## amorphous HfO2 with 6.7×10¹⁴ OH/cm², ZrCl4 adsorbed on a full inhibitor layer of butanethiol (bound by BuSH + OH* → C4H9S* + H2O; 3.3 per nm²), less one molecule per cell,, lateral cell area: 1.19 nm²
transition-state theory on ωB97M-V//r2SCAN+rVV10 results
remark: not checked against measurements; one patch of a glass that a learned potential made; with estimated vibrations
Arrhenius activation energy of molecular desorption (250 °C): 1.81 eV
log10 of the rate constant of molecular desorption in s⁻¹ (150 °C): -2.5
log10 of the rate constant of molecular desorption in s⁻¹ (250 °C): 1.6
log10 of the rate constant of molecular desorption in s⁻¹ (350 °C): 4.4

## dried amorphous SiO2, with strained, exposed Si and 1.4 free OH per nm², bis(ethylcyclopentadienyl)ruthenium adsorbed on a full inhibitor layer of aniline (bound by aniline → C6H6N* + H*; 1.4 per nm²), 1.45 nm² cell
transition-state theory on optB88-vdW//r2SCAN+rVV10 results
remark: not checked against measurements; one patch of a glass that a learned potential made; the slab has a lower form; with estimated vibrations
Arrhenius activation energy of molecular desorption (250 °C): 1.11 eV
log10 of the rate constant of molecular desorption in s⁻¹ (150 °C): 5.0
log10 of the rate constant of molecular desorption in s⁻¹ (250 °C): 7.6
log10 of the rate constant of molecular desorption in s⁻¹ (350 °C): 9.3

## clean TiN(100) surface, Mo(CO)6 adsorbed on a full inhibitor layer of butanal (bound by butanal → C4H7O* + ½ H2; 5.6 per nm²), less one molecule per cell,, lateral cell area: 1.78 nm²
transition-state theory on optB88-vdW//r2SCAN+rVV10 results
remark: not checked against measurements; with estimated vibrations
Arrhenius activation energy of molecular desorption (250 °C): 0.55 eV
log10 of the rate constant of molecular desorption in s⁻¹ (150 °C): 9.8
log10 of the rate constant of molecular desorption in s⁻¹ (250 °C): 11.1
log10 of the rate constant of molecular desorption in s⁻¹ (350 °C): 11.9

## bare W(110), tetrakis(dimethylamido)molybdenum adsorbed on a full inhibitor layer of aniline (bound by aniline → C6H6N* + ½ H2; 2.7 per nm²), less one molecule per cell,, 1.48 nm² cell
transition-state theory on r2SCAN+rVV10 results
remark: not checked against measurements; its electronic state is in doubt; with estimated vibrations
Arrhenius activation energy of molecular desorption (250 °C): 0.83 eV
log10 of the prefactor of molecular desorption in s⁻¹ (250 °C): 18.6
log10 of the rate constant of molecular desorption in s⁻¹ (150 °C): 8.7
log10 of the rate constant of molecular desorption in s⁻¹ (250 °C): 10.6
log10 of the rate constant of molecular desorption in s⁻¹ (350 °C): 11.9

## bare Ru(0001), HfCl4 adsorbed on a full inhibitor layer of octylphosphonic acid (bound by OctPO3H2 → PC8H18O3* + ½ H2; 5.7 per nm²), less one molecule per cell,, 1.57 nm² cell
transition-state theory on optB88-vdW//r2SCAN+rVV10 results
remark: not checked against measurements; the adsorbed precursor has a lower state, perhaps behind a barrier; the reference layer relaxed to a lower form; with estimated vibrations
Arrhenius activation energy of molecular desorption (250 °C): 0.74 eV
log10 of the rate constant of molecular desorption in s⁻¹ (150 °C): 7.7
log10 of the rate constant of molecular desorption in s⁻¹ (250 °C): 9.4
log10 of the rate constant of molecular desorption in s⁻¹ (350 °C): 10.5